Calculated properties

HSE06 predicts that a (001) film of CmAs (thickness ≈ 12 Å, Sn substituted for the outermost Cm) has a work function φ of 5.17 eV.